Simulation summary

- CaF₂ (Fm-3m), arsenic substituting for calcium: HSE06 (remark: this charge state isn't settled) shortest As–Ca bond length, q = -4 2.72 Å, As off-site displacement, q = -4 1.28 Å, shortest As–Ca bond length, q = -5 2.89 Å, As off-site displacement, q = -5 1.17 Å